Computed values

Task: estimate the r2SCAN meta-GGA result for a (1 0 0)-oriented surface of tetragonal NiIrSrSb2 (P4/nmm, no. 129) (9.1 Å thick film).
Answer: calculated bandgap energy 0.00 eV

Task: estimate the HSE06 hybrid DFT result for a (1 0 0)-oriented surface of tetragonal Pt2ZrSi2 (P4/nmm, no. 129) (7.8 Å thick film).
Answer: calculated bandgap energy 0.00 eV

Task: estimate the DFT (PBEsol) result for a (1 0 0)-oriented surface of orthorhombic MgSrGe (Pnma, no. 62) (7.8 Å thick film).
Answer: calculated bandgap energy 0.00 eV

Q: What does HSE06 hybrid DFT give for the (001) surface of TiCu4 (Pnma) (12.8 Å film) (remark: doubtful: it includes the strain energy of another functional's geometry)?
A: The E_surf is 1.83 J m-2.